tetragonal (P42/nmc) HfO2 with Ca on 3.12% of the cation sites and compensating vacancies on 1.56% of the O sites, clamped to the polar phase's (001) plane at -2% biaxial strain, in its own lowest orientation, one quasi-random Hf31CaO63 cell by DFT-PBEsol (remark: not checked against measurements) -> shortest edge of the pseudocubic cell 4.921 Å, middle edge of the pseudocubic cell 5.099 Å, longest edge of the pseudocubic cell 5.128 Å
monoclinic (P21/c) ZrO2 where Al and Ga occupy 6.25% and 6.25% of the cation sites and compensating vacancies occupy 3.12% of the O sites, zero external stress, random alloy modelled by one Zr28Al2Ga2O62 SQS by r2SCAN+rVV10 (remark: not checked against measurements) -> shortest edge of the pseudocubic cell 5.108 Å, middle edge of the pseudocubic cell 5.158 Å, longest edge of the pseudocubic cell 5.300 Å
monoclinic (P21/c) ZrO2 with Ti on 6.25% of the cation sites, clamped to the polar phase's (111) plane at +3% biaxial strain, in its own lowest orientation, one quasi-random Zr30Ti2O64 cell by DFT (r2SCAN) (remark: not checked against measurements) -> shortest edge of the pseudocubic cell 4.995 Å, middle edge of the pseudocubic cell 5.179 Å, longest edge of the pseudocubic cell 5.348 Å
monoclinic (P21/c) ZrO2 where Y and Sc occupy 3.12% and 3.12% of the cation sites and compensating vacancies occupy 1.56% of the O sites, zero external stress, random alloy modelled by one Zr30YScO63 SQS by DFT (LDA) (remark: not checked against measurements) -> shortest edge of the pseudocubic cell 5.099 Å, middle edge of the pseudocubic cell 5.183 Å, longest edge of the pseudocubic cell 5.242 Å
orthorhombic Pca2₁ HfO2, in-plane lattice fixed to the polar phase's (111) plane at -1% biaxial strain, most stable orientation of this phase by DFT (r2SCAN) (remark: not checked against measurements) -> shortest edge of the pseudocubic cell 5.011 Å, middle edge of the pseudocubic cell 5.043 Å, longest edge of the pseudocubic cell 5.222 Å
vacancy-compensated Ga-doped ZrO2 (monoclinic, P21/c) with 6.25% Ga on cation sites and 1.56% vacancies on O sites, polar-phase (001) in-plane lattice, ε∥ = -3%, this phase in its lowest-energy epitaxial orientation, single quasirandom Zr30Ga2O63 supercell by DFT (r2SCAN) (remark: not checked against measurements) -> shortest edge of the pseudocubic cell 4.910 Å, middle edge of the pseudocubic cell 5.122 Å, longest edge of the pseudocubic cell 5.447 Å
tetragonal polymorph of Hf0.5Zr0.5O2 (P42/nmc) with germanium replacing 6.25% of the host cations, polar-phase (001) in-plane lattice, ε∥ = -1%, this phase in its lowest-energy epitaxial orientation, single quasirandom Hf15Zr15Ge2O64 supercell by r2SCAN+rVV10 (remark: not checked against measurements) -> shortest edge of the pseudocubic cell 4.968 Å, middle edge of the pseudocubic cell 5.082 Å, longest edge of the pseudocubic cell 5.225 Å
antipolar orthorhombic (Pbca) HfO2 doped with 3.12 cat.% Mg, charge-compensated by oxygen vacancies on 1.56% of the O sites, polar-phase (001) in-plane lattice, ε∥ = 0%, this phase in its lowest-energy epitaxial orientation, single quasirandom Hf31MgO63 supercell by DFT (r2SCAN) (remark: not checked against measurements) -> shortest edge of the pseudocubic cell 5.028 Å, middle edge of the pseudocubic cell 5.061 Å, longest edge of the pseudocubic cell 5.239 Å
tetragonal polymorph of Hf0.5Zr0.5O2 (P42/nmc) with carbon replacing 3.12% of the host cations, zero external stress, random alloy modelled by one Zr16Hf15CO64 SQS by DFT (r2SCAN) (remark: not checked against measurements; the tetragonal cell is distorted, and is tetragonal only on average) -> shortest edge of the pseudocubic cell 5.088 Å, middle edge of the pseudocubic cell 5.096 Å, longest edge of the pseudocubic cell 5.228 Å
antipolar orthorhombic (Pbca) Hf0.5Zr0.5O2 with Gd on 6.25% of the cation sites and compensating vacancies on 1.56% of the O sites, clamped to the polar phase's (111) plane at -1% biaxial strain, in its own lowest orientation, one quasi-random Hf15Zr15Gd2O63 cell by DFT (r2SCAN) (remark: not checked against measurements) -> shortest edge of the pseudocubic cell 5.030 Å, middle edge of the pseudocubic cell 5.094 Å, longest edge of the pseudocubic cell 5.251 Å
monoclinic (P21/c) HfO2 with Ge on 25% of the cation sites, stress-free, one quasi-random Hf24Ge8O64 cell by DFT-PBEsol (remark: not checked against measurements; the monoclinic phase is strongly distorted) -> shortest edge of the pseudocubic cell 4.998 Å, middle edge of the pseudocubic cell 5.017 Å, longest edge of the pseudocubic cell 5.335 Å
monoclinic HfO2, space group P21/c, with Si substituted on 18.8% of the cation sublattice, zero external stress, random alloy modelled by one Hf26Si6O64 SQS by DFT (r2SCAN) (remark: not checked against measurements; the monoclinic phase is strongly distorted) -> shortest edge of the pseudocubic cell 5.014 Å, middle edge of the pseudocubic cell 5.049 Å, longest edge of the pseudocubic cell 5.316 Å
tetragonal (P42/nmc) HfO2 with Y on 3.12% of the cation sites and Nb on 3.12% of the cation sites, stress-free, one quasi-random Hf30YNbO64 cell by DFT-PBEsol (remark: not checked against measurements) -> shortest edge of the pseudocubic cell 5.050 Å, middle edge of the pseudocubic cell 5.055 Å, longest edge of the pseudocubic cell 5.174 Å
monoclinic (P21/c) ZrO2 where Gd and Ce occupy 6.25% and 3.12% of the cation sites and compensating vacancies occupy 1.56% of the O sites, zero external stress, random alloy modelled by one Zr29Gd2CeO63 SQS by r2SCAN+rVV10 (remark: not checked against measurements) -> shortest edge of the pseudocubic cell 5.160 Å, middle edge of the pseudocubic cell 5.254 Å, longest edge of the pseudocubic cell 5.309 Å
tetragonal polymorph of HfO2 (P42/nmc) with 3.12% of its cation sites taken by Ba and 6.25% by Nb, zero external stress, random alloy modelled by one Hf29Nb2BaO64 SQS by r2SCAN+rVV10 (remark: not checked against measurements; the tetragonal cell is distorted, and is tetragonal only on average) -> shortest edge of the pseudocubic cell 5.091 Å, middle edge of the pseudocubic cell 5.093 Å, longest edge of the pseudocubic cell 5.168 Å
tetragonal (P42/nmc) HfO2:Cr with Cr at a cation-site fraction of 6.25% and compensating V_O at an O-site fraction of 1.56%, zero external stress, random alloy modelled by one Hf30Cr2O63 SQS by DFT (LDA) (remark: not checked against measurements; the tetragonal cell is distorted, and is tetragonal only on average) -> shortest edge of the pseudocubic cell 5.008 Å, middle edge of the pseudocubic cell 5.025 Å, longest edge of the pseudocubic cell 5.130 Å